crystal & symmetry & system & theory & remark & result \\
\hline
NiAl & Pm-3m, cubic & [1-10]-oriented step edge on the (110) face, (2 2 -1) vicinal, 5.7 Å terraces, step height 1 layer, no reconstruction, 2nd-lowest-energy edge termination (PBEsol, midpoint μ), min. CN = 7 at Ni, Al deficit 0.5 atoms/period vs bulk + terraces & r2SCAN+rVV10 on rescaled PBEsol geometries & this method missed its lab check & step formation energy per period (chemical potentials midway between the pure elements' limits) 1008 meV; step formation energy per length (chemical potentials midway between the pure elements' limits) 249.6 meV/Å; step formation energy per period (Ni-rich, at pure Ni's chemical potential) 664 meV; step formation energy per period (Al-rich, at pure Al's chemical potential) 1353 meV \\
CoSn-type NiIn & - & r2SCAN-optimized geometry & r2SCAN + SOC + Boltzmann transport with a constant mean free path & the same calculation in r2SCAN missed its lab check; so anisotropic that a polycrystal's value can lie far from the mean & apparent carrier density from the size of the mean Hall coefficient at 295 K 1.51 ×10²² cm⁻³; Hall mobility at 295 K per nm of mean free path 3.08 cm²/(V s) \\
Mo(111) with adsorbed SiHF & - & - & rev-vdW-DF2 & some starts fell apart, so it may be short-lived & net Bader charge on the adsorbate -0.73 e; work function change on adsorption (one adsorbate per 1.2 nm²) 0.19 eV; highest harmonic wavenumber of the adsorbate 1315 cm-1 \\
gas-phase reaction RhCl(CO)$_{2}$ + HI → RhI(CO)$_{2}$ + HCl & - & - & ωB97X-D3(BJ) & - & Rh-Cl distance (reacting bond in the first reactant) 2.24 Å; Rh-Cl Mayer bond order (reacting bond in the first reactant) 0.84; Hirshfeld charge on the Rh in the first reactant 0.27 e; H-I distance (reacting bond in the second reactant) 1.61 Å; H-I Mayer bond order (reacting bond in the second reactant) 0.99 \\
reaction N2* → 2 N* on Al-terminated θ-CuAl2(001) & - & - & harmonic transition-state theory on rev-vdW-DF2 & this method missed its lab check on barriers & log10 of the backward rate constant in s⁻¹ (300 °C, per site at unit coverages) -15.0; log10 of the reaction probability per collision from the gas (300 °C) -5.7 \\
freestanding (110)-oriented tetragonal Hf$_{0.5}$Zr$_{0.5}$O$_{2}$ (P42/nmc) thin film with a thickness of 6 cation layers & - & Miller indices referred to a 3.6 × 3.6 × 5.2 Å cell, alternating Hf and Zr planes, under -3% biaxial strain, clean surfaces & one-shot HSE06 on r2SCAN+rVV10 orbitals and geometries & not checked against measurements & energy of the equally strained crystal that it was cut from relative to the bulk monoclinic (P21/c) phase without strain 215.9 meV per cation \\
second intermediate in the aqueous cleavage of the B-N bond of B(OH)2-NHB(NH2)2 (a cluster model of boron nitride) by F⁻ & - & 3 further explicit waters, etchant at 1 mol/L, associative path; at this point: adduct & ωB97M-V/SMD//B3LYP-D4 & - & B-N Wiberg bond order (bond to the leaving group) 0.55; intrinsic atomic orbital charge on the central B 0.93 e; intrinsic atomic orbital charge on the leaving N -0.75 e; B-F Wiberg bond order (new bond) 0.69 \\
ferroelectric LiNbO$_{3}$ & R3c, rhombohedral & substitutional lanthanum impurity at the lithium site & DD-RSH-CAM & - & distance from the La atom to its nearest neighbour, O (charge +3) 2.27 Å; displacement of the La atom from the lattice site (charge +3) 0.53 Å; distance from the La atom to its nearest neighbour, O (charge +2) 2.26 Å; displacement of the La atom from the lattice site (charge +2) 0.51 Å; distance from the La atom to its nearest neighbour, O (charge +1) 2.27 Å; displacement of the La atom from the lattice site (charge +1) 0.56 Å \\